- CuIr<sub>3</sub>La<sub>2</sub>P<sub>4</sub> [P-4m2, tetragonal]: DFT-r2SCAN ΔH<sub>f</sub> -1.06 eV/atom
- ZrSnSe2 [R-3m]: r2SCAN+rVV10 ΔH<sub>f</sub> -1.03 eV/atom
- Bi<sub>2</sub>Sn<sub>9</sub>Ba<sub>3</sub> [Immm, orthorhombic]: DFT-r2SCAN ΔH<sub>f</sub> -0.34 eV/atom
- PtMo<sub>5</sub>V<sub>6</sub> [Immm, orthorhombic]: DFT-r2SCAN ΔH<sub>f</sub> -0.25 eV/atom
- ScMnGa [Imma]: DFT-r2SCAN ΔH<sub>f</sub> -0.46 eV/atom
- L21 GaZrCo<sub>2</sub>: DFT-r2SCAN ΔH<sub>f</sub> -0.43 eV/atom
- InNaCsI<sub>3</sub> [P2<sub>1</sub>/m, monoclinic]: r2SCAN+rVV10 ΔH<sub>f</sub> -1.20 eV/atom
- PtLa<sub>6</sub>As<sub>2</sub>S<sub>3</sub> [C2/m, monoclinic]: r2SCAN+rVV10 ΔH<sub>f</sub> -2.02 eV/atom
- CuNiCaP<sub>2</sub> [I-4m2, tetragonal]: DFT-r2SCAN ΔH<sub>f</sub> -0.79 eV/atom
- ZnSrPoO<sub>5</sub> [C2/c, monoclinic]: DFT-r2SCAN ΔH<sub>f</sub> -1.64 eV/atom
- ordered Mg<sub>2</sub>In<sub>0.5</sub>Ga<sub>2.5</sub> [P4/mmm, tetragonal]: DFT-r2SCAN ΔH<sub>f</sub> -0.07 eV/atom
- C<sub>14</sub>H<sub>38</sub>N<sub>4</sub>NiO<sub>10</sub> [P-1, triclinic]: r2SCAN+rVV10 ΔH<sub>f</sub> -0.51 eV/atom
- Pr<sub>3</sub>Li<sub>4</sub>Ge<sub>4</sub> [Immm, orthorhombic]: DFT-r2SCAN ΔH<sub>f</sub> -0.75 eV/atom
- Bi<sub>5</sub>In<sub>2</sub>Ca [I4/mmm, tetragonal]: r2SCAN+rVV10 ΔH<sub>f</sub> -0.15 eV/atom
- Cu<sub>4</sub>EuBa<sub>2</sub>LiO<sub>8</sub> [Amm2, orthorhombic]: DFT-r2SCAN ΔH<sub>f</sub> -1.79 eV/atom
- BaCaMgAl [F-43m]: DFT-r2SCAN ΔH<sub>f</sub> -0.09 eV/atom
- Mn<sub>2</sub>Li<sub>14</sub>S<sub>9</sub> [P-3, trigonal]: DFT-r2SCAN ΔH<sub>f</sub> -1.43 eV/atom
- Zn<sub>4</sub>YbCa [Imm2, orthorhombic]: DFT-r2SCAN ΔH<sub>f</sub> -0.35 eV/atom
- ThPm<sub>3</sub>K<sub>3</sub>Se<sub>8</sub> [R-3m, rhombohedral]: r2SCAN+rVV10 ΔH<sub>f</sub> -2.02 eV/atom
- YBaS<sub>2</sub> [R-3m, rhombohedral]: r2SCAN+rVV10 ΔH<sub>f</sub> -2.37 eV/atom
- Sr<sub>2</sub>PoBr<sub>2</sub> [P-3m1, trigonal]: r2SCAN+rVV10 ΔH<sub>f</sub> -2.13 eV/atom
- bismuth orthoborate [R-3c, rhombohedral]: DFT-r2SCAN ΔH<sub>f</sub> -1.97 eV/atom
- AgPdY<sub>4</sub> [F-43m, cubic]: DFT-r2SCAN ΔH<sub>f</sub> -0.43 eV/atom
- Sn<sub>2</sub>NiAc [Cmcm, orthorhombic]: DFT-r2SCAN ΔH<sub>f</sub> -0.66 eV/atom